First-principles data

PW6B95-D3(BJ)//ωB97X-D3(BJ) gives the gas-phase ligand exchange Ru(C2H5)Cp(CO)2 + AlCl3 → RuCpCl(CO)2 + Al(C2H5)Cl2 (remark: not checked against measurements; the saddle lies below the separated products) an activation enthalpy at 298 K (from separated reactants, singlet path) of 24.5 kJ/mol.
HSE06 ΔSCF on r2SCAN geometries gives C incorporated on the O sublattice in beta-Ga2O3 (charge +4, on the O site with 3 Ga at 1.84 to 1.94 Å, atom: O with 1 C at 1.28 Å and 1 Ga at 2.17 Å, 1.3 Å from the defect) (remark: such values missed their lab check) a core-level O 1s binding-energy shift (relative to the same site in the perfect crystal) of 3.16 eV and a core-level O 1s binding-energy shift (relative to the mean over O's sites in the perfect crystal) of 3.26 eV.
rev-vdW-DF2//r2SCAN+rVV10 gives butylsilane adsorbed on bare W(110) slab (1.13 nm² cell) (remark: this method missed its lab check on desorption) a molecular adsorption energy (negative if bound) of -3.04 eV.
r2SCAN meta-GGA gives a regular Si-O bond near the interface of HfO2/SiO2 on Si(001) (1.7 Å into the amorphous SiO2 from interface 1, the upper (001) face of Si against SiO2, total charge 0, reaction: among the atoms of Si-O + H2, a step that breaks Hf-H and H-H and forms O-H and Si-H) (remark: one path at one site in one model; a more direct path may be much lower; not checked against measurements) a forward barrier of 2.99 eV and a reverse barrier of 0.96 eV.
LAK gives LaIr5 [P6/mmm] (r2SCAN structure) a mean Fermi velocity of 4.40 ×10⁵ m/s.
r2SCAN meta-GGA predicts that Se incorporated on the O sublattice in cubic Y2O3 [Ia-3, cubic] (remark: this charge state isn't settled) has a Bader charge of the Se atom (defect charge -1) of -1.30 e.
B2GP-PLYP-D3(BJ)//ωB97X-D3(BJ) predicts that the gas-phase dissociative ionization e⁻ + AlMe3(SMe2) → AlMe3 + Me2S⁺ + 2 e⁻ (remark: not checked against measurements) has a thermochemical threshold energy at 0 K of 9.27 eV.
rev-vdW-DF2 gives the reaction CH2C(C)CH* → CH2CCH* + C* on Ru(10-11) (remark: not checked against measurements) a reaction energy (each species adsorbed separately) of -0.75 eV.
r2SCAN meta-GGA predicts that a Ga atom (bonded to 4 O at 1.83 to 1.88 Å) in amorphous In-Ga-Zn oxide (In:Ga:Zn = 10:1:1) (defect-free, quenched sample 4) (remark: such values missed their lab check; a learned potential made the glass) has a quadrupole coupling C_Q of ⁷¹Ga of -9.6 MHz and a field-gradient asymmetry η of 0.54.
r2SCAN meta-GGA predicts that an O atom (bonded to 3 In and 1 Ga; 3.15 Å from the defect) at an O vacancy (charge +2; the missing O was bonded to 1 In, 1 Ga and 1 Zn; nearest metals Ga at 2.2 Å, In at 2.3 Å, Zn at 2.3 Å, Zn at 2.7 Å and Zn at 3.2 Å) in amorphous InGaZnO4 quenched at 3 K/ps (remark: such values missed their lab check; a learned potential made the glass) has a quadrupole coupling C_Q of ¹⁷O of -2.08 MHz and a field-gradient asymmetry η of 0.56.
transition-state theory on r2SCAN+rVV10 predicts that tricarbonyl(cycloheptatriene)molybdenum adsorbed on a full inhibitor layer of trimethoxy(propyl)silane (bound by Si(nPr)(OMe)3 + H* → SiC5H13O2* + CH4O; 2.8 per nm²) on OH-terminated amorphous SiO2 (4.1 OH nm⁻²) (1.45 nm² cell, gas at 10 Pa) (remark: not checked against measurements; one patch of a glass that a learned potential made; the slab has a lower form; with estimated vibrations) has a log10 of the equilibrium fractional coverage by the intact molecule, ignoring reactions (250 °C) of -9.1.
DD-PBE0 gives a-InGaZnO (In:Ga:Zn = 1:1:4) with one O atom replaced by F (at an O site originally bonded to Zn at 1.94 Å, Zn at 1.99 Å, Zn at 2.01 Å, Zn at 2.02 Å) (remark: a learned potential made the glass; not checked against measurements; one site in one model; may include the glass's own relaxation) a transition level below conduction band (+1/-1) of -0.42 eV.
r2SCAN meta-GGA predicts that an In atom (neighbours O at 2.07, 2.16, 2.17 and 2.19 Å; H at 1.85 Å; nearest metal In at 3.13 Å; 1.85 Å from the defect) at an O vacancy holding two H (charge 0; as two H on metals; the missing O was bonded to 3 In; nearest metals In at 2.0 Å, In at 2.2 Å, In at 2.5 Å, Zn at 2.6 Å and In at 3.6 Å) in amorphous oxide with a metal composition of In:Ga:Zn = 3:1:1 (remark: not checked against measurements; a learned potential made the glass; with the core hole its sign may differ) has an initial-state In 1s binding-energy shift (relative to its element's mean in the defect-free film) of 0.70 eV and an initial-state In 1s binding-energy shift (relative to the same atom without the defect) of 0.59 eV.
HSE06 hybrid DFT predicts that Pca2₁ ZrO2 with 6.25% Y on cation sites and compensating vacancies on 1.56% of O sites, dopants filling adjacent cation planes perpendicular to the b axis in turn (stress-free, Zr30Y2O63 cell) (remark: not checked against measurements) has a lattice constant a of 5.280 Å, a lattice constant b of 5.073 Å and a lattice constant c of 5.109 Å.
PBEsol ΔSCF on r2SCAN+rVV10 geometries gives an O atom (in C5MoO5; bonded to C, and to Co of the surface; one of 2 alike) of reacted Mo(CO)6 (split into C5MoO5 (on Co) and CO (on Co)) on Co(0001) (clean surface) (coverage 1.19 per nm²) (remark: its lab check passed, but had no case like this; other products may be lower) a core-level O 1s binding energy (from the Fermi level, calibrated to one measured line) of 531.13 eV.
ωB97X-D3(BJ) gives the reactant-side complex of the vapor-phase reaction between MoO2Br2 and HOSiH2OSiH2OH that produces MoO(OSiH2OSiH2OH)(OH)Br2 (singlet; path: proton relay through the neighboring OH; second reactant: a molecular model of a pair of neighbouring silanols; surface modeled: silica) an entropy at 298 K and 1 bar relative to the separated reactants of -210.2 J/(mol K), a Mo-O distance (additional bond between the two reactants) of 2.25 Å, a Mo-O Mayer bond order (additional bond between the two reactants) of 0.30 and a total Hirshfeld charge on the first reactant's atoms of -0.22 e.
rev-vdW-DF2//r2SCAN+rVV10 gives the reaction HF(g) → HF(surface, split or whole) on AlN(10-10), with one NH2 on each top Al and one H on each top N, after adsorbing 6.5 HF per nm² (0.93 nm² cell) (remark: not checked against measurements) a mean reaction energy (from zero up to this coverage) of -1.62 eV and a mean reaction energy (from 4.3 per nm² up to this coverage) of -1.62 eV.
ωB97M-V//r2SCAN+rVV10 gives butanal adsorbed on silicon (100) surface, 2×1 dimer reconstruction, with one hydrogen atom on each dimer atom (1.18 nm² cell) (remark: not checked against measurements) a molecular adsorption energy (negative if bound) of -0.44 eV.
r2SCAN + Kubo-Greenwood on PBEsol geometries predicts that randomly placed P atoms on Ta sites in Ta [Im-3m] (6.0 per 100 lattice sites, atoms at rest, averaged over directions) (remark: not checked against measurements) has a residual resistivity of 44.6 μΩ cm and a residual resistivity per defect concentration of 7.4 μΩ cm per % of sites.
harmonic transition-state theory on r2SCAN+rVV10//rev-vdW-DF2 predicts that the reaction cyclo[CH(Si)CHCHCHCH]* → (Cp)* + Si* on Ru/Si-terminated CsCl-type RuSi(110) (remark: the same calculation in rev-vdW-DF2 missed its lab check on barriers) has a log10 of the forward rate constant in s⁻¹ (200 °C) of 7.1, a log10 of the forward rate constant in s⁻¹ (300 °C) of 8.1, a log10 of the forward rate constant in s⁻¹ (400 °C) of 8.9 and a log10 of the backward rate constant in s⁻¹ (300 °C, per site at unit coverages) of 11.1.
HSE06 + Boltzmann transport with a constant mean free path predicts that Pt3Ga [P4/mbm] (r2SCAN structure) (remark: not checked against measurements) has a transverse orbital magnetoresistance Δρ/ρ (averaged over three axes, with field times mean free path at 100 T nm) of 2.2 %, a transverse orbital magnetoresistance Δρ/ρ (averaged over three axes, with field times mean free path at 1000 T nm) of 52 %, a longitudinal orbital magnetoresistance Δρ/ρ (averaged over three axes, with field times mean free path at 100 T nm) of 1.2 % and a longitudinal orbital magnetoresistance Δρ/ρ (averaged over three axes, with field times mean free path at 1000 T nm) of 23 %.
ωB97M-V//ωB97X-D3(BJ) gives dissociative electron attachment to gas-phase TaCl(OH) producing TaCl⁻ and OH (remark: not checked against measurements; includes a large, rough spin-orbit shift; a ground state's spin is unsure) a thermochemical threshold energy at 0 K of 4.29 eV.
r2SCAN+rVV10 predicts that polar orthorhombic Hf0.5Zr0.5O2 with Si substituting for 6.25% of the cations ((111) film at 0% biaxial strain, one quasi-random Hf15Zr15Si2O64 cell, single domain, axis 1 the long one and 3 along the polarization as counted from fluorite) has a clamped-ion piezoelectric constant e33 of 0.53 C/m², an internal-strain part of the piezoelectric constant e33 of -2.19 C/m² and a clamped-ion elastic constant C33 of 460 GPa.
ωB97M-V//ωB97X-D3(BJ) gives gaseous WBr4 (remark: the singlet is spin-contaminated, so the true gap may be twice this; strong spin-orbit coupling is left out) an energy of the singlet relative to the triplet of 30.9 kJ/mol.